{"compound": "adsorbate-free InN(11-20)", "system": "reaction Al(CH3)3(g) → Al(CH3)2* + CH3* (dissociative adsorption; Al(CH3)2 goes to the N atom and CH3 to the In atom) at two bonded surface atoms (bare In and bare N), surface cell area 1.40 nm²", "method": "rev-vdW-DF2//r2SCAN+rVV10", "remark": "not checked against measurements", "pre-reaction adsorption energy, negative when bound [eV]": -2.31, "energy change on going from the separated reactants to the product [eV]": -2.21}
{"compound": "N1 Zr1", "space_group": "Fm-3m", "system": "antimony diffusing by the vacancy mechanism, substitutional on the Zr site, paired with V_Zr", "method": "optB86b-vdW on r2SCAN geometries", "remark": "not checked against measurements; activation energies built on it missed their lab check", "migration energy for three-dimensional diffusion [eV]": 4.11, "highest saddle-point energy for solute jumps, relative to the most stable solute–vacancy pair [eV]": 1.62}
{"compound": "the reaction MoO2I2* → MoO2I* + I* on Mo(321) precovered with 10.8 O per nm²", "system": "1.11 nm² cell", "method": "harmonic transition-state theory on optB88-vdW//rev-vdW-DF2", "remark": "the same calculation in rev-vdW-DF2 missed its lab check on clean surfaces' barriers; the layer rearranges into a higher form than its reference, and a lower one may exist; it may split as it lands; may be too fast, as any rise to the separated fragments isn't counted", "log₁₀ of the forward rate constant kf (s⁻¹) at 200 °C": 8.6, "log₁₀ of the forward rate constant kf (s⁻¹) at 300 °C": 9.3, "log₁₀ of the forward rate constant kf (s⁻¹) at 400 °C": 9.8}
{"compound": "wurtzite GaN", "space_group": "P63mc", "system": "lithium–zinc complex (Li_i–Zn_Ga), most favourable atomic arrangement for each defect charge", "method": "r2SCAN", "remark": "not checked against measurements", "Ω_rel at q = 0 [Å³]": 5.7, "dE_f/dε for biaxial strain in the (001) plane, tension positive, q = 0 [meV/%]": -114, "lowest slope of formation energy vs. tensile strain among defect orientations, uniaxial stress along [100], charge 0 [meV/%]": -41, "dE_f/dε for uniaxial stress ∥ [100] (ε > 0 in tension, q = 0, max. over orientations) [meV/%]": -33}
{"compound": "amorphous In-Zn oxide (In:Zn = 1:1)", "system": "Zn atom (bonded to 4 O at 1.88 to 1.97 Å), defect-free, quenched sample 7", "method": "LAK on r2SCAN geometries", "remark": "such values missed their lab check; a learned potential made the glass", "⁶⁷Zn NMR quadrupolar coupling parameter C_Q [MHz]": 21.8}
{"compound": "P42/nmc-phase Hf0.5Zr0.5O2(100) slab between two Ta-terminated TaN(111) contacts held at the same potential", "system": "8 cation planes thick, ordered alloy, clamped to the polar phase's lattice, pseudocubic indices, fourfold axis in the plane along the polar phase's long axis, rock-salt TaN strained to fit the film, abrupt single-domain model, planes counted from an interface, mean of both sides", "method": "r2SCAN+rVV10", "remark": "not checked against measurements; some inner layers became distorted; an electrode reconstructed", "average cation Bader charge in cation layer 1 [e]": 2.21, "average cation Bader charge in cation layer 2 [e]": 2.66, "average cation Bader charge in cation layer 3 [e]": 2.67, "average cation Bader charge in cation layer 4 [e]": 2.67}
{"compound": "bare Ir(111) surface", "system": "O atom (in C2CoNO3; bonded to C; O-C 1.17 Å) of reacted Co(CO)3(NO) (split into C2CoNO3 (on Ir) and CO (on Ir)), θ = 0.98 nm⁻²", "method": "r2SCAN+rVV10", "remark": "other products may be lower", "height z (z = 0 at the top heavy atom of the adsorbate-free surface) [Å]": 3.0}
{"compound": "amorphous Ga-Zn-O with Ga:Zn = 1:1", "system": "O atom (bonded to 2 Ga and 1 Zn at 1.81 to 1.95 Å) (the lower in coupling of 2 such), defect-free, melt-quenched sample 7", "method": "r2SCAN with semicore states", "remark": "such values missed their lab check; a learned potential made the glass", "¹⁷O NMR quadrupolar coupling parameter C_Q [MHz]": 4.28}
{"compound": "amorphous indium gallium zinc oxide with an atomic ratio of In:Ga:Zn = 3:2:1", "system": "In atom (bonded to 6 O at 2.09 to 2.36 Å) (the higher in coupling of 2 such), defect-free, melt-quenched sample 5", "method": "LAK on r2SCAN geometries", "remark": "such values missed their lab check, which had only other elements; a learned potential made the glass", "indium-115 quadrupolar coupling C_Q [MHz]": -209}
{"compound": "amorphous Ga-Zn-O with Ga:Zn = 1:2", "system": "O atom (bonded to 1 Ga and 3 Zn; 3.99 Å from the defect) at interstitial H (charge +1; as a hydroxyl; nearest metals Zn at 2.4 Å, Ga at 2.4 Å, Zn at 2.5 Å, Zn at 2.7 Å and Ga at 2.9 Å)", "method": "HSE06 on r2SCAN geometries", "remark": "such values missed their lab check; a learned potential made the glass", "¹⁷O NMR quadrupolar coupling parameter C_Q [MHz]": 1.89}
{"compound": "Ge dangling bond back-bonded to three Ge atoms near the GeO2/Ge(001) interface", "system": "0.9 Å into the Ge from interface 1, total charge 0, reaction: Ge-H + HCl → Ge-Cl + H2", "method": "HSE06", "remark": "one path at one site in one model; not checked against measurements", "activation barrier in the forward direction [eV]": 1.72, "reverse activation energy [eV]": 1.15, "reaction energy [eV]": 0.57}
{"compound": "monoclinic HfO2", "system": "vacancy–niobium complex (VO–NbHf), charge -1, spin 1, on the O site with 4 Hf at a mean 2.20 Å, about C1 symmetry, nucleus: O with 3 Hf at 2.14 to 2.17 Å and 1 Nb at 2.24 Å, 2.24 Å from the atom with the most spin", "method": "r2SCAN on HSE06 geometries", "Voronoi spin population of the atom [electrons]": 0.066}